Computed values

BaAuGe₂ (Cmcm, no. 63)
functional: PBEsol
energy of formation: -0.58 eV/atom

LaY₅Sn₃N₂ (Imm2, no. 44)
functional: HSE06
remark: doubtful: it includes the strain energy of another functional's geometry
energy of formation: -1.17 eV/atom

BSi2As (I-42d)
functional: HSE06
remark: doubtful: it includes the strain energy of another functional's geometry
energy of formation: -0.10 eV/atom

Ag₂CuSnS₄ (I4̄, no. 82)
functional: HSE06
energy of formation: -0.26 eV/atom